Calculated properties

* FeOsO4 (space group #13): r²SCAN+U magnetization M 0.33 μB/atom
* SrAgSb (space group #194): r²SCAN+rVV10 magnetization M 0.00 μB/atom
* ScMo2N3 (space group P-1): DFT (r2SCAN) atomic volume 10.4 Å³ per atom
* RuO3 (space group #14): r²SCAN+rVV10 atomic volume 11.1 Å³ per atom
* LiMgZnCoMn2O8 (space group #78), element: Li: r²SCAN+U computed energy gap Eg of the framework with all Li atoms removed 1.25 eV
* Co2Pt3 (space group #213): DFT (r2SCAN) incompressibility 234 GPa
* BiAsS3 (space group #26): r²SCAN+rVV10 computed Eg 1.43 eV
* Ta3WMn4 (space group Im-3m): DFT (r2SCAN) ρ 14.16 g/cc, decomposition energy ΔEd (compound minus competing phases) 74 meV per atom, cohesive energy per atom 5.62 eV atom⁻¹, density of states at the Fermi energy 0.31 per eV per atom